First-principles data

cubic BaVS3 (No. 221), pressurized to 6 GPa; DFT-r2SCAN; electronic density of states near the Fermi level (within about 0.2 eV): 0.563 states/eV per atom; spin polarisation near the Fermi level: 72.82 %
trigonal BaYCu2Ga2 (No. 164), +2.4% uniaxial deformation along [1-100]; DFT-HSE06; electronic density of states near the Fermi level (within about 0.2 eV): 0.464 states/eV per atom
tetragonal Sc2OsPd (No. 123), same cell size and shape as Sc2OsNi; OFR2; electronic density of states near the Fermi level (within about 0.2 eV): 0.279 states/eV per atom
orthorhombic Mg3Y2Co2 (No. 65), under +2.4% shear between [100] and [010]; r2SCAN+rVV10; electronic density of states near the Fermi level (within about 0.2 eV): 0.663 states/eV per atom
BaAu3Si (P4/nmm); PBEsol+SOC; electronic density of states near the Fermi level (within about 0.2 eV): 0.496 states/eV per atom
V2Al5Fe (Cmmm); DFT-PBEsol; electronic density of states near the Fermi level (within about 0.2 eV): 0.650 states/eV per atom; spin polarisation near the Fermi level: -9.22 %; maximum local spin moment: 2.479 μ_B
trigonal SnPt2SSe5 (No. 156), (0001)-plane biaxial strain: +3%, cell clamped out of plane; TM; electronic density of states near the Fermi level (within about 0.2 eV): 0.118 states/eV per atom
tetragonal Nb3Se2 (No. 139), (001) in-plane biaxial strain of +1%; rev-vdW-DF2; electronic density of states near the Fermi level (within about 0.2 eV): 0.445 states/eV per atom; strain energy per atom: 4.003 meV per atom; mean in-plane normal stress in the tension-positive convention: 3.347 GPa
CrB-type LaGa; DFT-r2SCAN; electronic density of states near the Fermi level (within about 0.2 eV): 0.762 states/eV per atom; mean magnitude of the group velocity on the Fermi surface: 2.309 10⁵ m/s
Hf2Ti2MoIr3 (I-4m2), +1% biaxial strain in the (001) plane; DFT-PBEsol (remark: doubtful: the average over energy may be far from the value at the Fermi level itself, and can even change the other way); electronic density of states near the Fermi level (within about 0.2 eV): 0.479 states/eV per atom
tetragonal Sr2RhCdN (No. 123), -1% uniaxial deformation along [001]; DFT-r2SCAN; electronic density of states near the Fermi level (within about 0.2 eV): 0.371 states/eV per atom; strain energy per atom: 1.979 meV per atom; uniaxial stress σ (positive in tension): -2.365 GPa
orthorhombic Sc4AsSe3 (No. 65), +3% strain along [010], no Poisson relaxation; HLE17; electronic density of states near the Fermi level (within about 0.2 eV): 0.666 states/eV per atom
Pt2Ni3Pb4 (P3m1), -1.5% biaxial strain in the (0001) plane; DFT-HSE06; electronic density of states near the Fermi level (within about 0.2 eV): 0.370 states/eV per atom; strain energy per atom: 5.968 meV per atom; mean in-plane normal stress in the tension-positive convention: -3.447 GPa
Mg3Pt3Cu2 (Immm); MS1; electronic density of states near the Fermi level (within about 0.2 eV): 0.379 states/eV per atom
tetragonal SmSeF (No. 129), same cell size and shape as SmSF; DFT-PBEsol; electronic density of states near the Fermi level (within about 0.2 eV): 2.996 states/eV per atom; spin polarisation near the Fermi level: 95.17 %; maximum local spin moment: 5.150 μ_B
orthorhombic SrCo3B (No. 74); GAM; electronic density of states near the Fermi level (within about 0.2 eV): 0.891 states/eV per atom; spin polarisation near the Fermi level: -73.49 %; maximum local spin moment: 1.582 μ_B
rock-salt ZrN (No. 225); r2SCAN+SOC; electronic density of states near the Fermi level (within about 0.2 eV): 0.322 states/eV per atom; mean magnitude of the group velocity on the Fermi surface: 10.43 10⁵ m/s
tetragonal NiCo2Ge2 (No. 127), pressurized to 5 GPa; DFT-PBEsol; electronic density of states near the Fermi level (within about 0.2 eV): 0.671 states/eV per atom
monoclinic Hf2W2C3 (No. 12), same cell size and shape as Hf2Ta2C3; DFT-PBEsol; electronic density of states near the Fermi level (within about 0.2 eV): 0.396 states/eV per atom
Fe2Sb3 (R-3c); DFT (LDA); electronic density of states near the Fermi level (within about 0.2 eV): 0.895 states/eV per atom; spin polarisation near the Fermi level: -7.71 %; maximum local spin moment: 0.170 μ_B
tetragonal ZrIr6Al (No. 123), -2% uniaxial deformation along [001]; BLYP; electronic density of states near the Fermi level (within about 0.2 eV): 0.805 states/eV per atom
monoclinic Zn3Sb2 (No. 12), (010) in-plane biaxial strain of -2.4%; DFT (LDA); electronic density of states near the Fermi level (within about 0.2 eV): 0.049 states/eV per atom; strain energy per atom: 9.863 meV per atom; mean in-plane normal stress in the tension-positive convention: -2.819 GPa
trigonal Ir2Rh3Ag (No. 156), -1.5% uniaxial deformation along [0001]; SCAN+rVV10; electronic density of states near the Fermi level (within about 0.2 eV): 1.059 states/eV per atom; strain energy per atom: 3.104 meV per atom; uniaxial stress σ (positive in tension): -5.009 GPa
tetragonal MnRu4CuGa2 (No. 123); DFT (LDA); electronic density of states near the Fermi level (within about 0.2 eV): 0.941 states/eV per atom; spin polarisation near the Fermi level: 6.03 %; maximum local spin moment: 2.336 μ_B